Computed values

r2SCAN+rVV10 predicts that Ta2SiCS4 [P-3m1] has a −ε′/ε″ (633 nm) of 0.00 and a reflectance at 633 nm of 32 %.